DFT results

the transition state of the gas-phase protolysis MoCp(CO)2(NO) + HCl → MoCl(CO)2(NO) + CpH, singlet path by ωB97X-D3(BJ) -> Mo-C distance (breaking bond) 2.42 Å, Mo-C Mayer bond order (breaking bond) 1.42, H-Cl distance (breaking bond) 1.63 Å, H-Cl Mayer bond order (breaking bond) 0.44, Mo-Cl distance (forming bond) 3.05 Å, Mo-Cl Mayer bond order (forming bond) 0.35
the gas-phase ligand exchange MoCl5 + Al(CH3)3 → Mo(CH3)Cl4 + Al(CH3)2Cl by ωB97X-D3(BJ) -> Mo-C distance (new bond in the first product) 2.09 Å, Mo-C Mayer bond order (new bond in the first product) 1.12, Hirshfeld charge on the Mo in the first product 0.66 e, Al-Cl distance (new bond in the second product) 2.11 Å, Al-Cl Mayer bond order (new bond in the second product) 1.14, Hirshfeld charge on the Al in the second product 0.58 e
transition state of the gas-phase reaction Mo(MeCp)(CO)2(NO) + Si(OH)4 → Mo(OSi(OH)3)(CO)2(NO) + MeCpH, singlet path; second reactant: a molecular model of a silanol, in a model with no Si-H; surface modeled: silica; MeCpH: 1-methylcyclopentadiene by ωB97X-D3(BJ) (remark: another of the model's groups binds in the highest saddle, which may lie too low) -> Mo-C distance (breaking bond) 2.62 Å, Mo-C Mayer bond order (breaking bond) 0.67, H-O distance (breaking bond) 1.23 Å, H-O Mayer bond order (breaking bond) 0.39, Mo-O distance (forming bond) 2.21 Å, Mo-O Mayer bond order (forming bond) 0.38
gaseous Mo(CO)2(NO), name: dicarbonyl(nitrosyl)molybdenum by ωB97X-D3(BJ) -> Mo-C distance (center to ligand) 1.938 Å, Mo-N distance 1.792 Å, C-Mo-C angle 84 degrees, smallest C-Mo-N angle 91 degrees, largest C-Mo-N angle 98 degrees
gaseous MoMeCl4⁻, triplet, anion of: tetrachloro(methyl)molybdenum by ωB97X-D3(BJ) -> Mo-C distance 2.080 Å, shortest Mo-Cl distance (center to ligand) 2.282 Å, longest Mo-Cl distance (center to ligand) 2.393 Å, smallest C-Mo-Cl angle 88 degrees, largest C-Mo-Cl angle 117 degrees, smallest Cl-Mo-Cl angle 91 degrees
ligand-exchange pathway from MoOCl$_4$ + Zn(C$_2$H$_5$)$_2$ to MoO(C$_2$H$_5$)Cl$_3$ + Zn(C$_2$H$_5$)Cl in the gas phase by ωB97X-D3(BJ) -> Mo-C distance (new bond in the first product) 2.16 Å, Mo-C Mayer bond order (new bond in the first product) 1.00, Hirshfeld charge on the Mo in the first product 0.80 e, Zn-Cl distance (new bond in the second product) 2.11 Å, Zn-Cl Mayer bond order (new bond in the second product) 1.02, Hirshfeld charge on the Zn in the second product 0.50 e
gas-phase ligand exchange MoH2Cp2 + Al(CH3)3 → MoH2(CH3)Cp + Al(CH3)2Cp by ωB97X-D3(BJ) -> Mo-C distance (reacting bond in the first reactant) 2.22 Å, Mo-C Mayer bond order (reacting bond in the first reactant) 2.41, Hirshfeld charge on the Mo in the first reactant 0.35 e, Al-C distance (reacting bond in the second reactant) 1.96 Å, Al-C Mayer bond order (reacting bond in the second reactant) 1.05, Hirshfeld charge on the Al in the second reactant 0.59 e
reactant complex of the gas-phase reaction MoH2Cp2 + Si(OH)(NH2)3 → MoH2(OSi(NH2)3)Cp + CpH, singlet; second reactant: a molecular model of a silanol on nitride; surface modeled: silicon nitride by ωB97X-D3(BJ) -> Mo-C distance (bond that the reaction breaks) 2.23 Å, Mo-C Mayer bond order (bond that the reaction breaks) 2.46, H-O distance (bond that the reaction breaks) 0.97 Å, H-O Mayer bond order (bond that the reaction breaks) 0.87, Mo-O distance (bond that the reaction forms) 3.67 Å, Mo-O Mayer bond order (bond that the reaction forms) 0.00